Computed values

Crystal, Symmetry, Functional, Average interband contribution to Im(ε) in the 800–2500 nm range
Au12Ag3Pt, "P4/mmm, tetragonal", r²SCAN, 17
InIr2Fe4Si, "P-4m2, tetragonal", r²SCAN, 32
Y3Ir2, R-3, r²SCAN, 38
Pd7Y3As4, "C2/m, monoclinic", r²SCAN, 27
Zr6MoZn5, Cmmm, r²SCAN, 31
Tc3Sc3Pa, "R3m, rhombohedral", r²SCAN, 26
Y5Se5S2, "C2/m, monoclinic", r²SCAN+rVV10, 3.7
Al3NiSr, "Pnma, orthorhombic", r²SCAN, 36